Task: estimate the r2SCAN result for titanium incorporated on the niobium sublattice (Ti_Nb) (site 4 of 4) in Nb₄MgO₁₀ (space group P1, #1) (substitution level 1/8).
Answer: calculated widest gap near the Fermi level 2.450 eV and calculated gap between filled and empty levels 0.000 eV

Task: estimate the PET-OMat-S (machine-learned potential) result for a (100)-oriented Au₂SmSi₂ surface (space group I4/mmm, #139) (6.4 Å slab).
Answer: surface energy 1.08 J/m2

Q: What does PBEsol give for AlCr₂ (space group P-3m1, #164)?
A: The calculated band gap is 0.00 eV.

Q: What does r2SCAN+D3(BJ) give for a 2D sheet of Hf₃S₄Se₂ (space group P31m, #157) (2-layer)?
A: The cleavage energy is 0.34 J/m2.

Q: What does HSE06 give for AlTlLi₂S₄ (space group C2, #5)?
A: The calculated band gap is 3.18 eV.

Q: What does HISS give for Rh substituting for Si in Fe5Si3 (space group P63/mcm) (16.7% Rh)?
A: The density of states within about 0.4 eV of the Fermi level is 0.233 states/eV per atom, the spin polarisation near the Fermi level is -30.89 %, the net spin moment of the cell is 27.68 μB and the largest spin moment on one atom is 3.204 μB.

Q: What does PBEsol give for a (10-11)-oriented Sn₄Ti₆Hf surface (space group R-3m, #166) (14.3 Å slab)?
A: The work function is 3.88 eV.

Task: estimate the SevenNet-0 (machine-learned potential) result for Ba3Mg3CdAu4 (space group Cm).
Answer: volume 28.1 Å³/atom

Q: What does r2SCAN give for a (110)-oriented VNbTi surface (space group P4/nmm, #129) (8.9 Å slab)?
A: The surface energy is 2.18 J/m2.

Task: estimate the HISS result for niobium incorporated on the zirconium sublattice (Nb_Zr) in ordered Hf₀.₅Zr₀.₅As₀.₅P₀.₅ (space group P6₃mc, #186) (substitution level 1/8).
Answer: density of states within about 0.4 eV of the Fermi level 0.212 states/eV per atom

Q: What does PET-MAD-S 1.6+D3(BJ) (machine-learned potential) give for AgHg2InS4 (space group Cm)?
A: The bulk modulus is 52 GPa.

Q: What does SCAN give for a neutral Al-on-Cu antisite in TaCuAl2 (space group P4/mmm) (32-atom cell, from the pure elements) (remark: doubtful: it includes the strain energy of another functional's geometry)?
A: The formation energy is 0.17 eV.

Task: estimate the PBEsol result for Zr substituting for Nb (site 2 of 2) in Nb2MoO8 (space group P1) (1 in 6) (remark: doubtful).
Answer: net spin moment of the cell 0.161 μB and largest spin moment on one atom 0.024 μB

Q: What does PBEsol+DMFT give for the (100) surface of NdNiSb2 (space group P4/nmm) (4.3 Å film)?
A: The largest lasting moment of a d shell in the paramagnet is 0.078 μB, the largest instantaneous moment of a d shell is 0.981 μB and the mass enhancement of the quasiparticles is 1.135.

Task: estimate the optB88-vdW result for a (11-20)-oriented Ni₂Pt₂Fe surface (space group R3m, #160) (9.3 Å slab).
Answer: net magnetic moment 0.96 μB/atom

Task: estimate the r2SCAN result for a neutral iodine-site vacancy (V_I) in CaSrNI (space group P6₃mc, #186) (32 atoms per supercell, pure elements as reference).
Answer: formation energy 3.63 eV